Simulation summary

With r²SCAN+rVV10, we obtain for a (103)-oriented tetragonal CaZn₂Si₂ surface in I4/mmm, tetragonal a surface energy of 0.9 J/m2.

Calculations on cubic Sc₃Zn₃N in Fd3̄m, cubic with r²SCAN+rVV10 yield a formation energy of -0.9 eV/atom.

Calculations on rhombohedral Al₂S₃ in R3̄m, rhombohedral with r²SCAN+rVV10 yield a volume of 18 Å³/atom.

With r²SCAN, we obtain for a (100)-oriented monoclinic Ag₄In₄WO₄(SeO₄)₇ surface in Cm, monoclinic a surface energy of 0.4 J/m2.

With r²SCAN, we obtain for monoclinic Zr₆Cr₇ in C2/m, monoclinic a largest atomic moment of 2.91 μB, a magnetisation of 0.00 T, a size of the spin polarisation at Fermi level of 0.00 % and a lead of parallel spins over the best other order of -221 meV per magnetic atom.

Calculations on tetragonal Ba₄Bi₂O in I4mm, tetragonal with r²SCAN yield a formation energy of -1.7 eV/atom.

Calculations on triclinic SrZnZr₇O₁₆ in P1, triclinic with r²SCAN0 yield a formation energy of -3.6 eV/atom.

Calculations on a dilute Si solute in HfTiC2 in R-3m with r²SCAN yield a heat of solution of Si of 2.14 eV, a heat of solution of Si at saturation of 2.76 eV and a change of volume by one atom of Si of 11.2 Å³.

Calculations on Rb2CdSnTe4 in I-42m with r²SCAN+rVV10 yield a calculated least direct gap of 1.36 eV.

With r²SCAN, we obtain for orthorhombic CeIrCu in Imma, orthorhombic a largest atomic moment of 0.75 μB, a magnetisation of 0.18 T, a size of the spin polarisation at Fermi level of 53 % and a lead of parallel spins over the best other order of 9 meV per magnetic atom.

With HSE06, we obtain for Ba4ZrN4 in P-1 a formation energy of -0.8 eV/atom.

With r²SCAN, we obtain for Sr3Al2N4 in Pnna a net magnetic moment of 0.0 μB/atom.

Calculations on Mo5Ge3 in I4/mcm with GGA-PBEsol yield a density of 9.79 g/cm³, an energy above competing phases of 41 meV/atom and a states at Fermi level of 0.56 per eV per atom.

Calculations on Ruddlesden–Popper BaLa₂In₂O₇ with r²SCAN yield a net magnetic moment of 0.0 μB/atom.

Calculations on orthorhombic La₃SbS₆ in Cmc2₁, orthorhombic with an optimally tuned hybrid (PBE-based, with a spin-orbit correction) yield a calculated excess of the least direct gap over the band gap, by the optimally tuned hybrid of 0.16 eV.

With RPBE, we obtain for hexagonal Hf₅Si₃ in P6₃/mcm, hexagonal (remark: −1.08 eV and −1.24 eV on other faces) an adsorption energy of H by RPBE of -1.32 eV.